Simulation summary

## K<sub>2</sub>Li<sub>12</sub>S<sub>7</sub> (P-6)
DFT (r2SCAN) results
formation energy: -1.46 eV/atom

## K3PO2S2 (Pnma)
r2SCAN+rVV10 results
formation energy: -1.81 eV/atom

## LiTa<sub>2</sub>N<sub>3</sub> (Immm)
DFT (r2SCAN) results
formation energy: -1.30 eV/atom

## In2S3 (P-3m1)
optB86b-vdW results
formation energy: -0.58 eV/atom
observed: In2S3 (I41/amd): formation enthalpy -355.8 kJ/mol (298 K)

## BiB3O6 (Pca21)
hybrid DFT (HSE06) results
formation energy: -2.20 eV/atom

## zincblende GaP
r2SCAN+D4 results
formation energy: -0.52 eV/atom
observed: formation enthalpy -24.8 kcal/mol (sphalerite, 298 K, from cell with red phosphorus, emf)

## Zn<sub>2</sub>PbAs<sub>2</sub> (P-3m1)
DFT (r2SCAN) results
formation energy: -0.20 eV/atom

## KMgSb (P4/nmm)
DFT (r2SCAN) results
formation energy: -0.75 eV/atom

## LiReN<sub>2</sub> (P6<sub>3</sub>/mmc)
r2SCAN+rVV10 results
formation energy: -0.71 eV/atom

## TiP-type MoC
DFT (r2SCAN) results
formation energy: 0.07 eV/atom
observed: MoC (simple hexagonal, P-6m2): formation enthalpy -8.4 kJ/mol (298 K)

## ScAl<sub>2</sub>C<sub>2</sub> (P-3m1)
DFT (r2SCAN) results
formation energy: -0.44 eV/atom

## Li<sub>2</sub>NiGa (F-43m)
DFT-PBEsol results
formation energy: -0.28 eV/atom

## Tl<sub>2</sub>HgSnSe<sub>4</sub> (I-42m)
DFT (r2SCAN) results
formation energy: -0.44 eV/atom

## RaZnSbP (P4/nmm)
r2SCAN+rVV10 results
formation energy: -0.75 eV/atom

## Ca3PtN4 (Immm)
r2SCAN+rVV10 results
formation energy: -0.60 eV/atom

## Hf2ReIr (P4/mmm)
DFT (r2SCAN) results
formation energy: -0.79 eV/atom

## γ-TeO2 (P212121)
r2SCAN+rVV10 results
formation energy: -1.11 eV/atom
observed: TeO2 (P41212): formation enthalpy -321.96 kJ/mol (298 K)

## K13Na12Cl25 (C2/m)
r2SCAN+rVV10 results
formation energy: -2.18 eV/atom

## orthorhombic SiP<sub>2</sub> (Pnma)
DFT (r2SCAN) results
formation energy: -0.16 eV/atom

## SrZnO<sub>2</sub> (Cmcm)
DFT (r2SCAN) results
formation energy: -2.15 eV/atom

## Cs<sub>3</sub>H(SH)<sub>2</sub> (Amm2)
DFT (r2SCAN) results
formation energy: -0.74 eV/atom

## YScSe4 (P4mm)
optB86b-vdW results
formation energy: -1.51 eV/atom

## tetragonal BaMoO<sub>4</sub>
DFT (r2SCAN) results
formation energy: -2.76 eV/atom
observed: formation enthalpy -370 kcal/mol (298 K)

## CsKTeSe2 (Cmc21)
DFT (r2SCAN) results
formation energy: -0.99 eV/atom

## RbClF<sub>2</sub> (P4/mmm)
r2SCAN+rVV10 results
formation energy: -1.84 eV/atom

## rocksalt BaTe
DFT (r2SCAN) results
formation energy: -2.12 eV/atom
observed: formation enthalpy -269.6 kJ/mol

## Li<sub>6</sub>Mg<sub>5</sub>In<sub>4</sub>Cl<sub>20</sub> (C2/m), spin-unpolarized
r2SCAN+rVV10 results
formation energy: -1.89 eV/atom

## Th<sub>2</sub>PoO<sub>6</sub> (Imm2)
DFT-PBEsol results
formation energy: -2.98 eV/atom

## NaLa<sub>3</sub>I<sub>4</sub> (P-3m1)
DFT-PBEsol results
formation energy: -1.15 eV/atom

## BaIr<sub>2</sub>P<sub>2</sub> (I4/mmm)
DFT (LDA) results
formation energy: -0.92 eV/atom

## LiPb3BiO5 (Cm)
hybrid DFT (HSE06) results
formation energy: -1.18 eV/atom

## NaCa<sub>2</sub>BiH<sub>2</sub> (Cmcm)
DFT (r2SCAN) results
formation energy: -0.71 eV/atom